First-principles data

Tl₂WBr₈ (C2/m, No. 12) was studied in r2SCAN+rVV10, where its volume equals 34.8 Å³/atom.
Within r2SCAN+rVV10, Tl₅PS₄Cl₂ (Amm2, No. 38) is found to have an electron mass (along b) of 0.33 m_e, an electron mass (along a) of 0.43 m_e and an electron mass (along c) of 0.76 m_e.
cerium zirconate pyrochlore was studied in r2SCAN+U, where its electrons per atom (filled shells, O 2p) equals 4.9 and its band centre from the valence band top (filled shells, O 2p) equals -4.29 eV.
SrAg4Al4 (I4/m) was studied in r²SCAN, where its field gradient Vzz (Al) equals -1.77 ×10²¹ V/m², its field gradient's asymmetry (Al) equals 0.10, its quadrupole coupling size (Al) equals 6.28 MHz and its highest NQR line (Al) equals 1.88 MHz.
Pd₄Cu₅Al (P-1, No. 2) was studied in r²SCAN, where its states at the Fermi level equals 0.26 per eV per atom.
K₂Cu(SO₄)₂·6H₂O (P2₁/c, No. 14) was studied in r²SCAN, where its site moments (Cu) equals 0.75 μB.
Ta₆Ru₅Rh (C2/m, No. 12) was studied in r²SCAN, where its plasma frequency equals 3.50 eV, its rms Fermi velocity equals 3.98 ×10⁵ m/s, its resistivity times mean free path equals 18.1 ×10⁻¹⁶ Ω m², its lowest plasma frequency equals 3.07 eV, its highest plasma frequency equals 4.04 eV and its resistivity times mean free path along best axis equals 13.9 ×10⁻¹⁶ Ω m².
Within r²SCAN, Fr2ScInF6 (Fm-3m) is found to have a calculated band gap of 4.38 eV.
Sc5Ni2Te (I4/mcm) was studied in r²SCAN, where its plasma frequency equals 1.56 eV, its rms Fermi velocity equals 1.92 ×10⁵ m/s, its resistivity times mean free path equals 41.0 ×10⁻¹⁶ Ω m², its lowest plasma frequency equals 1.37 eV, its highest plasma frequency equals 1.65 eV and its resistivity times mean free path along best axis equals 37.6 ×10⁻¹⁶ Ω m².
YScMgAg (P4mm, No. 99) was studied in r²SCAN, where its states at the Fermi level per eV per atom of its element (Y 4d) equals 1.23, its states at the Fermi level per eV per atom of its element (Sc 3d) equals 1.31 and its states at the Fermi level per eV per atom of its element (Ag 4d) equals 0.072.
C₄H₆CuN₆Na₂O₄ (P2/c, No. 13) was studied in r2SCAN+rVV10, where its electrons per atom (filled shells, N 2p) equals 3.2, its band centre from the valence band top (filled shells, N 2p) equals -4.78 eV, its electrons per atom (filled shells, H 1s) equals 0.6 and its band centre from the valence band top (filled shells, H 1s) equals -5.15 eV.
BaZnGa (P-1, No. 2) was studied in r²SCAN, where its absorption of a small sphere in water (400 to 700 nm) equals 14 μm²/μm³ and its absorption of a small sphere in water (700 to 1350 nm) equals 5.4 μm²/μm³.